DFT results

Formula	Space group	Case	experiment	Method	Remark	Result
PtInPb	Imma	in the unit cell of PtCdPb	-	DFT (LDA)	-	density of states within about 0.2 eV of the Fermi level 0.280 states/eV per atom
YScO3	P63/mmc	(0001)-plane biaxial strain: +1.5%	-	LAK	-	energy relative to the unstrained cell 5.227 meV/atom; mean in-plane stress, positive in tension 4.227 GPa
AgYSe2	P3m1	-	-	DFT-PBE	-	calculated smallest direct gap 1.003 eV
Sr2MgWO6	I4/m	-	optical gap = 3.6 eV (onset of absorption, approximate)	mBJ	-	calculated band gap 4.06 eV
BaSrZr2O6	Amm2	+2.4% uniaxial strain along [001]	-	DFT-PBEsol	-	mean electron effective mass 0.53 m_e
CdGa4As4S	R3m	-	-	DFT (LDA)	-	calculated smallest direct gap 0.181 eV
Pt2CoNiAl4	P4/mmm	-	-	PET-OMat-S (machine-learned potential)	without LO-TO splitting	highest zone-center phonon frequency 427 cm-1
BaAl2	P4/nmm	-	-	DFT-PBE	-	volume 29.8 Å³/atom